{"compound": "bare TiN(100) slab", "system": "MoCl5 adsorbed on a full inhibitor layer of ethanol (bound by EtOH → C2H5O* + ½ H2; 6.7 per nm²), less one molecule per cell,, 1.78 nm² supercell", "method": "r2SCAN+rVV10", "remark": "not checked against measurements", "molecular E_ads, negative for exothermic adsorption [eV]": -3.10}